## underdense amorphous InGaZnO4 of density 5.24 g/cm³, O atom (bonded to 1 Ga and 2 Zn; 2.81 Å from the defect) at an O vacancy holding one H (charge +1; as H on metal; the missing O was bonded to 2 Ga and 1 Zn; nearest metals Ga at 1.9 Å, Zn at 2.7 Å, Ga at 3.1 Å, Zn at 3.2 Å and Ga at 3.3 Å)
LAK on r2SCAN geometries results
remark: such values missed their lab check; a learned potential made the glass
¹⁷O quadrupolar coupling constant C_Q: 4.43 MHz